DFT results

With r2SCAN+U, we obtain for monoclinic TlNp2Cl7 in C2/m a zz component of the Tl electric-field-gradient tensor in its principal axis system of -13.1 ×10²¹ V/m² and an EFG asymmetry parameter η at the Tl site of 0.83.

With r²SCAN, we obtain for Rh2Pt4Cu3 in C2/m a zz component of the Rh electric-field-gradient tensor in its principal axis system of 2.09 ×10²¹ V/m² and an EFG asymmetry parameter η at the Rh site of 0.47.

Calculations on tetragonal BaReO4 in I4_1/a with r²SCAN yield a zz component of the Ba electric-field-gradient tensor in its principal axis system of -2.48 ×10²¹ V/m², an EFG asymmetry parameter η at the Ba site of 0.03, a magnitude of CQ(Ba) of 14.2 MHz, a highest-frequency Ba NQR line of 7.09 MHz, a zz component of the Re electric-field-gradient tensor in its principal axis system of 6.26 ×10²¹ V/m² and an EFG asymmetry parameter η at the Re site of 0.01.

Calculations on orthorhombic Sc3GaB4 in Pmmm with r²SCAN yield a zz component of the Ga electric-field-gradient tensor in its principal axis system of -2.13 ×10²¹ V/m², an EFG asymmetry parameter η at the Ga site of 0.35, a magnitude of CQ(Ga) of 8.80 MHz and a highest-frequency Ga NQR line of 4.49 MHz.

Calculations on tetragonal Y2CoInC in P4/mmm with r²SCAN yield a zz component of the In electric-field-gradient tensor in its principal axis system of 2.01 ×10²¹ V/m², an EFG asymmetry parameter η at the In site of 0.00, a magnitude of CQ(In) of 37.5 MHz, a highest-frequency In NQR line of 6.26 MHz, a zz component of the C electric-field-gradient tensor in its principal axis system of -2.26 ×10²¹ V/m² and an EFG asymmetry parameter η at the C site of 0.00.

With r2SCAN+rVV10, we obtain for triclinic ordered BaSe1.5S0.5 in P1 a zz component of the S electric-field-gradient tensor in its principal axis system of 26.1 ×10²¹ V/m², an EFG asymmetry parameter η at the S site of 0.10, a magnitude of CQ(S) of 43.9 MHz and a highest-frequency S NQR line of 22.0 MHz.

With r2SCAN+U, we obtain for tetragonal Ba3Cu3Sc4O12 in I4/mcm a zz component of the Sc electric-field-gradient tensor in its principal axis system of 0.95 ×10²¹ V/m², an EFG asymmetry parameter η at the Sc site of 0.69, a magnitude of CQ(Sc) of 5.04 MHz and a highest-frequency Sc NQR line of 1.03 MHz.

Calculations on Ca3IrCu in Pmmn with r²SCAN yield a zz component of the Cu electric-field-gradient tensor in its principal axis system of 3.67 ×10²¹ V/m², an EFG asymmetry parameter η at the Cu site of 0.63, a magnitude of CQ(Cu) of 19.5 MHz and a highest-frequency Cu NQR line of 10.4 MHz.

With r²SCAN, we obtain for Ba2SrGa2O6 in I4/mmm a zz component of the Ba electric-field-gradient tensor in its principal axis system of 0.25 ×10²¹ V/m², an EFG asymmetry parameter η at the Ba site of 0.00, a magnitude of CQ(Ba) of 1.44 MHz, a highest-frequency Ba NQR line of 0.719 MHz, a zz component of the Sr electric-field-gradient tensor in its principal axis system of -7.02 ×10²¹ V/m² and an EFG asymmetry parameter η at the Sr site of 0.00.

Calculations on rhombohedral NaCeS2 in R-3m with r²SCAN yield a zz component of the Na electric-field-gradient tensor in its principal axis system of -0.011 ×10²¹ V/m², an EFG asymmetry parameter η at the Na site of 0.00, a magnitude of CQ(Na) of 0.028 MHz, a highest-frequency Na NQR line of 0.014 MHz, a zz component of the S electric-field-gradient tensor in its principal axis system of 0.085 ×10²¹ V/m² and an EFG asymmetry parameter η at the S site of 0.00.

Calculations on hexagonal PbSe (lead(II) selenide) in P6_3/mmc with r2SCAN+rVV10 yield a zz component of the Pb electric-field-gradient tensor in its principal axis system of -5.68 ×10²¹ V/m², an EFG asymmetry parameter η at the Pb site of 0.00, a zz component of the Se electric-field-gradient tensor in its principal axis system of -0.49 ×10²¹ V/m² and an EFG asymmetry parameter η at the Se site of 0.00.

Calculations on tetragonal Ni9CuGe2 in P4/mmm with r²SCAN yield a zz component of the Cu electric-field-gradient tensor in its principal axis system of -0.12 ×10²¹ V/m², an EFG asymmetry parameter η at the Cu site of 0.00, a magnitude of CQ(Cu) of 0.648 MHz, a highest-frequency Cu NQR line of 0.324 MHz, a zz component of the Ge electric-field-gradient tensor in its principal axis system of -0.17 ×10²¹ V/m² and an EFG asymmetry parameter η at the Ge site of 0.00.

With r2SCAN+rVV10, we obtain for monoclinic InPa2Se6 in C2/m a zz component of the In electric-field-gradient tensor in its principal axis system of -14.6 ×10²¹ V/m², an EFG asymmetry parameter η at the In site of 0.05, a magnitude of CQ(In) of 272 MHz and a highest-frequency In NQR line of 45.4 MHz.

With r²SCAN, we obtain for tetragonal Sc2Pd9Bi in P4/mmm a zz component of the Sc electric-field-gradient tensor in its principal axis system of 0.29 ×10²¹ V/m², an EFG asymmetry parameter η at the Sc site of 0.00, a magnitude of CQ(Sc) of 1.52 MHz, a highest-frequency Sc NQR line of 0.325 MHz, a zz component of the Bi electric-field-gradient tensor in its principal axis system of 9.69 ×10²¹ V/m² and an EFG asymmetry parameter η at the Bi site of 0.00.

Calculations on SrYCuTe3 in Pnma with r2SCAN+rVV10 yield a zz component of the Cu electric-field-gradient tensor in its principal axis system of -0.78 ×10²¹ V/m², an EFG asymmetry parameter η at the Cu site of 0.32, a magnitude of CQ(Cu) of 4.15 MHz and a highest-frequency Cu NQR line of 2.11 MHz.

With r²SCAN, we obtain for orthorhombic La4NiPt3 in Pmm2 a zz component of the Ni electric-field-gradient tensor in its principal axis system of 2.35 ×10²¹ V/m², an EFG asymmetry parameter η at the Ni site of 0.67, a magnitude of CQ(Ni) of 9.20 MHz and a highest-frequency Ni NQR line of 4.94 MHz.

Calculations on monoclinic Na3Li3CrBr8 in C2/m with r2SCAN+U+rVV10 yield a zz component of the Cr electric-field-gradient tensor in its principal axis system of -8.17 ×10²¹ V/m², an EFG asymmetry parameter η at the Cr site of 0.05, a magnitude of CQ(Cr) of 29.6 MHz and a highest-frequency Cr NQR line of 14.8 MHz.

Calculations on tetragonal La2MnCuN in P4/mmm with r²SCAN yield a zz component of the La electric-field-gradient tensor in its principal axis system of -23.8 ×10²¹ V/m², an EFG asymmetry parameter η at the La site of 0.02, a magnitude of CQ(La) of 118 MHz, a highest-frequency La NQR line of 25.4 MHz, a zz component of the Mn electric-field-gradient tensor in its principal axis system of -16.2 ×10²¹ V/m² and an EFG asymmetry parameter η at the Mn site of 0.00.

With r2SCAN+rVV10, we obtain for Mo2Sb2O11 in R-3m a zz component of the Mo electric-field-gradient tensor in its principal axis system of -1.28 ×10²¹ V/m², an EFG asymmetry parameter η at the Mo site of 0.00, a magnitude of CQ(Mo) of 0.681 MHz, a highest-frequency Mo NQR line of 0.204 MHz, a zz component of the Sb electric-field-gradient tensor in its principal axis system of 3.99 ×10²¹ V/m² and an EFG asymmetry parameter η at the Sb site of 0.00.

Calculations on tetragonal CeMgPa2O8 in I-4m2 with r²SCAN yield a zz component of the Ce electric-field-gradient tensor in its principal axis system of 0.70 ×10²¹ V/m², an EFG asymmetry parameter η at the Ce site of 0.00, a zz component of the Mg electric-field-gradient tensor in its principal axis system of 0.044 ×10²¹ V/m², an EFG asymmetry parameter η at the Mg site of 0.00, a magnitude of CQ(Mg) of 0.212 MHz and a highest-frequency Mg NQR line of 0.064 MHz.

Calculations on dehydrated dioptase (copper metasilicate) with r²SCAN yield a zz component of the Cu electric-field-gradient tensor in its principal axis system of -6.99 ×10²¹ V/m², an EFG asymmetry parameter η at the Cu site of 0.07, a magnitude of CQ(Cu) of 37.2 MHz, a highest-frequency Cu NQR line of 18.6 MHz, a zz component of the Si electric-field-gradient tensor in its principal axis system of 1.29 ×10²¹ V/m² and an EFG asymmetry parameter η at the Si site of 0.84.

Calculations on monoclinic Ta2O5 (tantalum(V) oxide) in C2/m with r²SCAN yield a zz component of the Ta electric-field-gradient tensor in its principal axis system of 20.4 ×10²¹ V/m², an EFG asymmetry parameter η at the Ta site of 0.55, a magnitude of CQ(Ta) of 1563 MHz and a highest-frequency Ta NQR line of 325 MHz.

Calculations on C14H15BrO in P21 with r2SCAN+rVV10 yield a zz component of the O electric-field-gradient tensor in its principal axis system of -17.8 ×10²¹ V/m², an EFG asymmetry parameter η at the O site of 0.22, a magnitude of CQ(O) of 11.0 MHz, a highest-frequency O NQR line of 3.27 MHz, a zz component of the Br electric-field-gradient tensor in its principal axis system of 73.9 ×10²¹ V/m² and an EFG asymmetry parameter η at the Br site of 0.10.

With r²SCAN, we obtain for tetragonal Zr2FePdSb2 in I-42d a zz component of the Sb electric-field-gradient tensor in its principal axis system of -3.50 ×10²¹ V/m², an EFG asymmetry parameter η at the Sb site of 0.84, a magnitude of CQ(Sb) of 45.9 MHz and a highest-frequency Sb NQR line of 12.5 MHz.

Calculations on rhombohedral NiRhF6 in R-3 with r2SCAN+U yield a zz component of the F electric-field-gradient tensor in its principal axis system of 18.0 ×10²¹ V/m² and an EFG asymmetry parameter η at the F site of 0.11.

Calculations on monoclinic Mg3MnS4 in P2/c with r²SCAN yield a zz component of the Mn electric-field-gradient tensor in its principal axis system of 0.046 ×10²¹ V/m², an EFG asymmetry parameter η at the Mn site of 0.10, a magnitude of CQ(Mn) of 0.369 MHz and a highest-frequency Mn NQR line of 0.111 MHz.

With r²SCAN, we obtain for V2MnPd8 in C2/m a zz component of the V electric-field-gradient tensor in its principal axis system of 1.12 ×10²¹ V/m², an EFG asymmetry parameter η at the V site of 0.54, a magnitude of CQ(V) of 1.41 MHz, a highest-frequency V NQR line of 0.294 MHz, a zz component of the Mn electric-field-gradient tensor in its principal axis system of -1.28 ×10²¹ V/m² and an EFG asymmetry parameter η at the Mn site of 0.47.

With r²SCAN, we obtain for tetragonal HfPd2Cu in P4/mmm a zz component of the Hf electric-field-gradient tensor in its principal axis system of 11.8 ×10²¹ V/m², an EFG asymmetry parameter η at the Hf site of 0.00, a magnitude of CQ(Hf) of 959 MHz, a highest-frequency Hf NQR line of 206 MHz, a zz component of the Pd electric-field-gradient tensor in its principal axis system of -5.66 ×10²¹ V/m² and an EFG asymmetry parameter η at the Pd site of 0.00.

Calculations on BaCuGe in Pnma with r²SCAN yield a zz component of the Ba electric-field-gradient tensor in its principal axis system of -7.06 ×10²¹ V/m², an EFG asymmetry parameter η at the Ba site of 0.60, a magnitude of CQ(Ba) of 40.3 MHz, a highest-frequency Ba NQR line of 21.3 MHz, a zz component of the Cu electric-field-gradient tensor in its principal axis system of 2.69 ×10²¹ V/m² and an EFG asymmetry parameter η at the Cu site of 1.

Calculations on tetragonal HfNiZn5 in P4/mmm with r²SCAN yield a zz component of the Hf electric-field-gradient tensor in its principal axis system of -9.21 ×10²¹ V/m², an EFG asymmetry parameter η at the Hf site of 0.00, a magnitude of CQ(Hf) of 750 MHz, a highest-frequency Hf NQR line of 161 MHz, a zz component of the Ni electric-field-gradient tensor in its principal axis system of -0.35 ×10²¹ V/m² and an EFG asymmetry parameter η at the Ni site of 0.00.

Calculations on monoclinic Mn2NbTe3 in P2_1/m with r2SCAN+rVV10 yield a zz component of the Nb electric-field-gradient tensor in its principal axis system of 4.08 ×10²¹ V/m², an EFG asymmetry parameter η at the Nb site of 0.28, a magnitude of CQ(Nb) of 31.5 MHz and a highest-frequency Nb NQR line of 5.22 MHz.

Calculations on monoclinic CoVO4 in C2/m with r2SCAN+U yield a zz component of the Co electric-field-gradient tensor in its principal axis system of -1.59 ×10²¹ V/m², an EFG asymmetry parameter η at the Co site of 0.66, a magnitude of CQ(Co) of 16.2 MHz, a highest-frequency Co NQR line of 3.31 MHz, a zz component of the V electric-field-gradient tensor in its principal axis system of -2.92 ×10²¹ V/m² and an EFG asymmetry parameter η at the V site of 0.12.